r2SCAN ΔSCF predicts that an O atom (neighbours Ga at 1.83 Å (which has 4 O), Zn at 1.92 Å (4 O), In at 2.17 Å (5 O), In at 2.63 Å (6 O); 2.9 Å from the defect) at an O vacancy (charge +2; the missing O was bonded to 2 In and 1 Ga; nearest metals In at 2.3 Å, Ga at 2.4 Å, In at 2.4 Å, In at 2.7 Å and Ga at 3.5 Å) in a-InGaZnO (In:Ga:Zn = 2:1:1) (remark: not checked against measurements; a learned potential made the glass; includes a lasting rearrangement of the glass; without the cell's charged background, about 0.2 eV higher per unit of positive charge) has a core-level O 1s binding-energy shift (relative to its element's mean in the defect-free film) of 0.54 eV.
HISS gives Ti incorporated on the Ga sublattice in GaN (overall spin moment 0 μB when the defect charge is +1, 1 μB when it is 0) a mass-weighted displacement ΔQ between the charge states (+1/0) of 1.15 amu^½ Å and a largest displacement of an atom between the charge states (+1/0) of 0.11 Å.
rev-vdW-DF2 gives the reaction ScI2* + H* → ScI* + HI* on Al/Sc-terminated Al3Sc(111) (remark: this method missed its lab check; no saddle, and the path may rise further; the top lies below the separated reactants or products) an energy of the proposed path's top above the separately adsorbed reactants of 2.47 eV.
r2SCAN ΔSCF on r2SCAN+rVV10 geometries predicts that an N atom (in C8H24N4Ta; bonded to 2 C and Ta; one of 3 alike) of reacted Ta(NMe2)5 (split into C8H24N4Ta (on Mo and O) and C2H6N (on Mo)) on Mo(110)-(2×1) with 0.5 ML of O in threefold hollow sites (areal coverage of 0.89 per square nanometer) (remark: not checked against measurements; other products may be lower) has an initial-state part of the N 1s shift (relative to N bonded to 2 C and Ta in gaseous Ta(NMe2)5, the mean over its unlike such atoms, after adding the adsorbate-free surface's work function) of 2.43 eV.
a mean-field microkinetic model on rev-vdW-DF2 (worse than guessing on published processes) predicts that thermal ALD of Ru on Ru(0001) using Ru(acac)3 and H2O (doses: 10 Pa for 2 s then 100 Pa for 10 s, with 5 s purges, acac: acetylacetonate) (remark: this model missed its lab check; the model has no sink for the precursor's carbon, so any that stays limits growth; rests on which adsorbates are assumed to crowd each other; the precursor may go on decomposing, so the real window may end far lower; the film may be impure) has a lowest temperature of the ALD window (scanned from 50 to 400 °C) of 300 °C.
PBE0-D3(BJ)/SMD//B3LYP-D4 predicts that Ge–Sn bond oxidation by peracetic acid in water (GeH3–SnH3 cluster model of GeSn) (single-step oxidation in 1 M etchant, 3 extra water molecules treated explicitly) (remark: this method missed its lab check; B3LYP-D4 and ωB97M-V disagree, so the saddle may be misplaced) has a Gibbs energy barrier at 25 °C (largest rise from the reactants or any minimum reached first) of 117.9 kJ/mol and a log10 of the Eyring rate per bond in s⁻¹ (25 °C, 1 mol/L of etchant) of -7.9.
DFT-r2SCAN gives H bound to the W vacancy in WN [Pm-3m] (H coordination: 3 W, host N off-site) (remark: not checked against measurements) a binding energy of interstitial H to the vacancy (positive if they attract, without zero-point energy) of 0.81 eV and a binding energy of interstitial H to the vacancy (positive if they attract, with zero-point energy) of 0.76 eV.
HSE06 on r2SCAN geometries gives an O atom (bonded to 2 In, 1 Ga and 1 Zn; 3.70 Å from the defect) at interstitial H (charge +1; as a hydroxyl; nearest metals Zn at 2.5 Å, Zn at 2.5 Å, In at 2.6 Å, In at 2.8 Å and In at 3.1 Å) in InGaZnO4 with an amorphous structure (remark: such values missed their lab check; a learned potential made the glass; includes a lasting rearrangement of the glass) a quadrupole coupling C_Q of ¹⁷O of 1.82 MHz.
HSE06 (partly with r2SCAN force constants) + T-matrix and Boltzmann transport predicts that Sr incorporated on the C sublattice in 3C-SiC [F-43m] (defects of charge +4, ignoring scattering from mobile carriers) (remark: the same calculation in r2SCAN missed its lab check on dopants that give free carriers; the defect's scattering is probably a little low; from a small supercell, whose images affect the defect strongly; rough, as an atom is too loosely held to be harmonic) has a threshold defect concentration (lowering the lattice thermal conductivity at 300 K by 10%) of 2.2e+18 cm⁻³ and a threshold defect concentration (lowering the lattice thermal conductivity at 300 K by 50%) of 3.5e+19 cm⁻³.
rev-vdW-DF2 with HSE06 band edges gives Nb incorporated on the Zr sublattice in polar orthorhombic ZrO2 (μi = μi(pure element) for every species) (remark: not checked against measurements) a formation energy with Fermi level in mid gap of 2.11 eV and a most stable charge with Fermi level in mid gap of 1 e.
rev-vdW-DF2//r2SCAN+rVV10 gives the reaction O-Hf(C5H5)(NMe2)2* + H2O → O-Hf(C5H5)(NMe2)(OH)* + HNMe2 (co-reactant's ligand exchange; following O-H* + HfCp(NMe2)3 → O-Hf(C5H5)(NMe2)2* + HNMe2; the grafted Hf is bonded to one O and one OH of the surface) on La2O3 (0001) (hexagonal, hydroxylated, 10.0 OH/nm²) (cell cross-section 1.20 nm² parallel to the surface) (remark: not checked against measurements; other bonds change too) a reaction energy (from the separated reactants to the separated products) of -1.23 eV.
DFT-r2SCAN predicts that an In atom (neighbours O at 2.09, 2.14, 2.16, 2.18, 2.21 and 2.31 Å; nearest metal In at 3.16 Å; 4.62 Å from the defect) at an O vacancy (charge +1; the missing O was bonded to 1 In, 2 Ga and 1 Zn; nearest metals Ga at 1.8 Å, In at 1.9 Å, Ga at 2.5 Å, Zn at 2.6 Å and Ga at 3.8 Å) in a-InGaZnO (In:Ga:Zn = 1:2:1) (remark: a learned potential made the glass; this form is never the stable one in HSE06) has a net s spin on the atom (in its PAW sphere) of 0.003 electrons, a net p spin on the atom (in its PAW sphere) of 0.002 electrons and a net d spin on the atom (in its PAW sphere) of 0.001 electrons.
PBEsol on rescaled r2SCAN geometries gives cleavage along the (110) plane of TaC [Fm-3m] (cleaved between atomic layers 1.58 Å apart, each surface terminated by both Ta and C) (remark: not checked against measurements; may be of another magnetic state) a rigid work of separation (both faces together, unrelaxed) of 8.12 J/m² and a peak traction (in rigid separation, estimated at r2SCAN's peak opening) of 55.1 GPa.
DFT-r2SCAN gives Fe incorporated on the Ti sublattice in B1 TiC (remark: not checked against measurements) an isotropic principal value of the elastic dipole (positive if it expands the crystal) of -5.4 eV.
LAK on r2SCAN geometries predicts that an In atom (with a share of the trapped electrons; neighbours O at 2.12, 2.14, 2.30 and 2.37 Å; nearest metal In at 2.87 Å; 1.69 Å from the defect) at an O vacancy holding one H (charge -1; as H on metal; the missing O was bonded to 2 In and 2 Zn; nearest metals In at 1.3 Å, In at 1.7 Å, In at 2.8 Å, Zn at 3.8 Å and Ga at 3.8 Å) in a-InGaZnO (In:Ga:Zn = 3:1:2) (remark: such values missed their lab check, which had only other elements; a learned potential made the glass; metals trap two of the electrons, and in HSE06 such forms are almost never as stable as charge +1) has a quadrupole coupling C_Q of ¹¹⁵In of 375 MHz and a field-gradient asymmetry η of 0.52.
ωB97M-V without VV10//ωB97X-D3(BJ) gives gaseous WI5 (name: tungsten pentaiodide) a dipole moment of 2.26 D.
r2SCAN on r2SCAN+rVV10 geometries predicts that a surface O atom (bonded to H and Si, and to B of the adsorbate; donating an H bond to O; 0.1 Å below the adsorbate-free surface's top heavy atom) beside intact adsorbed BF3 on α-quartz SiO2(0001) with a geminal silanol surface concentration of 9.7 × 10¹⁴ cm⁻² (areal coverage of 0.70 per square nanometer) has a Bader charge of O (ground state) of -1.54 e and a Bader charge of O (with the core hole, counting its charge) of -0.91 e.
r2SCAN on r2SCAN+rVV10 geometries gives a C atom (bonded to 3 H and C; one of 3 alike) of intact adsorbed GaEt3 on amorphous Al2O3 with 7.2 OH per nm² (coverage 0.90 per nm²) (remark: one small patch, and a learned potential made the glass; the surface is metastable, as it has a lower form) a Bader charge of C (ground state) of -0.02 e, a Bader charge of C (with the core hole, counting its charge) of -1.09 e, an adsorbate's gain of Bader electrons with the core hole (which overstates the charge transfer) of 0.09 and a range of the initial-state C 1s shifts over the like atoms (highest less lowest) of 0.14 eV.
LAK on r2SCAN geometries predicts that an O atom (bonded to 2 In, 1 Ga and 1 Zn; 3.68 Å from the defect) at interstitial H (charge +1; as a hydroxyl; nearest metals Ga at 2.3 Å, Ga at 2.5 Å, Zn at 2.7 Å, Ga at 3.3 Å and In at 3.3 Å) in amorphous In-Ga-Zn oxide (In:Ga:Zn = 2:1:2) (remark: such values missed their lab check; a learned potential made the glass; includes a lasting rearrangement of the glass) has a quadrupole coupling C_Q of ¹⁷O of 2.14 MHz.
rev-vdW-DF2 gives CHC on Al-terminated γ-TiAl(110) a net Bader charge on the adsorbate of -2.66 e, a work function change on adsorption (one adsorbate per 1.37 nm²) of -0.13 eV and a highest harmonic wavenumber of the adsorbate of 2967 cm-1.
transition-state theory on optB88-vdW//r2SCAN+rVV10 predicts that the reaction aniline → NHPh* + H* (by N-H scission, with further changes of bonds) on bare C54-TiSi2(001) (1.57 nm² cell, gas at 10 Pa) (remark: r2SCAN+rVV10 missed its lab check on sticking probabilities; includes a rearrangement of the surface; other bonds change too; the slab has a lower form) has a Arrhenius activation energy of the reaction from the adsorbed state (250 °C) of 0.83 eV and a log10 of the rate constant of the reaction from the adsorbed state in s⁻¹ (250 °C) of 4.6.
r2SCAN on r2SCAN+rVV10 geometries gives a free-standing HfO2 slab (parent phase: tetragonal P42/nmc, orientation: (100), cation layers: 8) (indices for (a, b, c) = (3.6, 3.6, 5.2) Å, substitutional NH on O sites, 3 per 37 Å² on each side) (remark: not checked against measurements; it may have no barrier to the lower form; only metastable) a surface energy (mean of both faces, relative to the crystal and free NH3 and H2O at 0 K) of 2.9 J/m2 and an energy relative to the bulk monoclinic (P21/c) phase and free NH3 and H2O at 0 K of 971.4 meV per cation.
rev-vdW-DF2 gives surface decomposition of AlHI* to AlH* + I* on the Al termination of Al3Ta(110) (remark: this method missed its lab check) an activation barrier from the adsorbed reactant of 0.38 eV.
DFT-PBEsol predicts that the Pt interstitial in beta-Ga2O3 (ground-state configuration along the migration path) (remark: a rival form or path lies close; not checked against measurements) has a lowest principal value of the elastic dipole (positive if it expands the crystal) (charge +2, Fermi level at the valence band top) of 9.4 eV, a middle principal value of the elastic dipole (positive if it expands the crystal) (charge +2, Fermi level at the valence band top) of 21.3 eV and a highest principal value of the elastic dipole (positive if it expands the crystal) (charge +2, Fermi level at the valence band top) of 28.6 eV.
PBE0-D3(BJ)//ωB97X-D3(BJ) gives the gas-phase dissociative ionization e⁻ + ZnEt2(NMe3) → ZnEt2 + NMe3⁺ + 2 e⁻ (remark: not checked against measurements) a thermochemical threshold energy at 0 K of 7.97 eV.
r2SCAN+rVV10 gives anatase-type TiO2 with Ti-site co-doping by 4 Al and 4 Sb per 8 formula units (most stable arrangement identified, cell fully relaxed at 0 GPa) (remark: this method missed its lab check; these methods wrongly put other TiO2 phases below rutile) an energy relative to the rutile phase of 249.3 meV per formula unit.
DFT (LDA) gives Be-doped rock-salt MgO (2 Be replacing Mg in 16 formula units) (one quasi-random cell, (001) film at 0% biaxial strain, space group Cm, pseudocubic axes a ≤ b) (remark: the same calculation in PBEsol on the r2SCAN+rVV10 structure missed its lab check) an optical permittivity along a of 3.14, an optical permittivity along b of 3.16 and an optical permittivity along c of 3.14.
DFT-r2SCAN predicts that an O vacancy near the amorphous Al2O3/β-Ga2O3(-201) interface (5.0 Å into the amorphous Al2O3 from interface 1, total charge +1, reaction: H in the O vacancy → the vacancy + H on a nearby anion) (remark: one path at one site in one model; the reactants have a lower arrangement; only H's modes are counted; not checked against measurements) has a zero-point correction to the forward barrier (with hydrogen) of -0.063 eV, a zero-point correction to the forward barrier (with deuterium) of -0.045 eV, a zero-point correction to the reverse barrier (with hydrogen) of -0.151 eV, a zero-point correction to the reverse barrier (with deuterium) of -0.107 eV, a zero-point correction to the reaction energy (with hydrogen) of 0.088 eV and a zero-point correction to the reaction energy (with deuterium) of 0.062 eV.
DFT-HSE06 predicts that Gd,Ta-codoped polar orthorhombic HfO2 (Pca2₁) with 12.5% Gd and 12.5% Ta on the cation sites (fully relaxed, single Hf24Gd4Ta4O64 SQS) (remark: not checked against measurements) has a mean optical permittivity of 4.47.
HSE06 on r2SCAN+rVV10 geometries predicts that anatase-type TiO2 with Ti-site co-doping by 1 Ga and 1 P per 8 formula units (most stable arrangement identified, cell fully relaxed at 0 GPa) (remark: the same calculation in r2SCAN+rVV10 missed its lab check; these methods wrongly put other TiO2 phases below rutile) has an energy relative to the rutile phase of -111.8 meV per formula unit.
ωB97M-V//ωB97X-D3(BJ) predicts that the gas-phase dissociation Si(CH2Ph)F3⁺ → SiF3 + CH2Ph⁺ (remark: not checked against measurements) has a dissociation energy at 0 K of 2.23 eV.
DFT-r2SCAN predicts that WSi2 [I4/mmm] (C11b structure, in tension along [110], other stresses relaxed) (remark: this method missed its lab check; in r2SCAN an instability sets in before the peak) has an ideal tensile strength (first peak of the true stress) of 43.4 GPa and a ratio of the ideal strength to the Young's modulus of 0.090.